Calculated properties

r2SCAN run on Yb2O2(SO4) (C2/c) finished: heat of formation = -2.67 eV/atom